(010) monoclinic CNTa4 surface (#12), 9.3 Å thick film
functional: HISS
DOS near E_F (about ±0.2 eV): 0.375 states/eV per atom